Crystal; Space group; Theory; Lowest Γ-point phonon frequency excluding acoustic modes (imaginary reported as negative) [cm⁻¹]
LiScRhSb; F-43m, No. 216; BLYP; 133.9